HSE06 ΔSCF gives a Zr atom (bonded to 6 O at 1.96 to 2.43 Å; 2.6 Å from the defect's centre; 1.5 Å into the orthorhombic Hf0.5Zr0.5O2 from the interface) at an O vacancy with added 2 H (charge +4; 0.4 Å into the amorphous SiO2 from the interface) in a stack of orthorhombic Hf0.5Zr0.5O2(100) on amorphous SiO2 (remark: atoms' shifts narrowly missed their lab check; one small model of the interface; the alloy is an ordered stand-in; the passivant doesn't stay bonded at the defect) a Zr 3d core-level binding energy shift, referenced to the mean line inside orthorhombic Hf0.5Zr0.5O2 without the defect of 1.67 eV.
r2SCAN ΔSCF gives C incorporated on the O sublattice complexed with Y incorporated on the Hf sublattice (CO–YHf) in ordered Hf0.5Zr0.5O2 [Pc, no. 7] (polar orthorhombic phase, Hf and Zr in alternate (001) planes, charge +1, on the O site with 2 Zr at 2.04 to 2.16 Å and 1 Hf at 2.13 Å, atom: Zr with 6 O at 2.03 to 2.28 Å and 1 C at 2.12 Å, 2.1 Å from the defect) (remark: such values missed their lab check, which had only other elements) an EB(Zr 3d) − EB(Zr 3d, perfect crystal) of -0.99 eV, an initial-state contribution to the Zr 3d core-level shift relative to the perfect crystal of -0.78 eV and a final-state relaxation contribution to the Zr 3d BE shift from the perfect-lattice value of -0.21 eV.
HSE06 ΔSCF predicts that a Zr atom (bonded to 5 O at 1.92 to 2.28 Å; 1.8 Å from the defect's centre; 4.5 Å into the amorphous ZrO2 from the interface) at an O vacancy (charge 0; 5.7 Å into the amorphous ZrO2 from the interface) in a stack of non-crystalline ZrO2 layer over a non-crystalline Al2O3 underlayer (remark: atoms' shifts narrowly missed their lab check; one small model of the interface; includes a wider rearrangement of the stack) has a Zr 3d BE shift vs. the same atom without the defect of -1.11 eV.
HSE06 ΔSCF on r2SCAN geometries predicts that Se incorporated on the O sublattice (SeO) in monoclinic zirconia [P2_1/c, no. 14] (charge +2, on the O site with 3 Zr at 2.05 to 2.16 Å, atom: Zr with 6 O at 2.02 to 2.18 Å and 1 Se at 2.96 Å, 2.3 Å from the defect) (remark: such values missed their lab check, which had only other elements) has an EB(Zr 3d) − EB(Zr 3d, perfect crystal) of 0.55 eV.
r2SCAN ΔSCF predicts that Zr incorporated on the Hf sublattice complexed with the N interstitial (Zr_Hf–N_i) in m-hafnium oxide (charge +1, atom: Zr with 7 O at 2.12 to 2.23 Å and 1 N at 2.16 Å, part of the defect) (remark: such values missed their lab check, which had only other elements) has a Zr 3d BE shift referenced to the zirconium-on-hafnium defect with charge 0 of 0.00 eV, an initial-state contribution to the Zr 3d core-level shift relative to substitutional Zr on the Hf site in charge state 0 of 0.13 eV and a final-state component of the Zr 3d CLS (vs. Zr_Hf with q = 0) of -0.13 eV.